compound; space group; case; method; volume [Å³ per atom]
In3AlAs4; P3m1; -; MACE-MPA-0+D3(BJ) (machine-learned potential); 27.1
TiSiC2; Cm; +2.4% biaxial strain in the (001) plane; PBE; 12.2